PBE predicts that Zr2CrCd3 in Pc, #7 has a ΔH_f of 0.15 eV atom⁻¹. r²SCAN predicts that MgPdAl2 in Fm-3m has a volume per atom of 15.6 Å³ per atom. r2SCAN+rVV10 gives Pd4O3Cl2 in I-4m2, #119 a magnetic moment per atom of 0.00 μB per atom. r²SCAN predicts that NdBi2O4Br in P4/mmm has a ΔH_f of -2.12 eV atom⁻¹. r²SCAN gives Cs2CoMnO4 in I-4, #82 a magnetic moment per atom of 0.00 μB per atom. r2SCAN+U predicts that Sr2MnCrO6 in Cm has a volume per atom of 11.8 Å³ per atom. r²SCAN gives Na2AgNbO2 in P-6m2, #187 a ΔH_f of -1.58 eV atom⁻¹. r2SCAN+rVV10 gives CsNbS3 in Cmc2_1, #36 a magnetic moment per atom of 0.00 μB per atom. PBE predicts that CsTl4Br5 in R-3m, #166 has a volume per atom of 36.1 Å³ per atom. r²SCAN gives CdCr2Se3S in Imm2, #44 a D_calc of 5.30 g/cm^3, a formation energy with respect to competing phases of 8 meV per atom and a crystal binding energy relative to isolated atoms of 3.53 eV atom⁻¹. r²SCAN gives BaAg5 in P6/mmm, #191 a bulk elastic modulus of 62 GPa. r²SCAN predicts that BaSrTi2O6 in P4mm, #99 has a magnetic moment per atom of 0.00 μB per atom.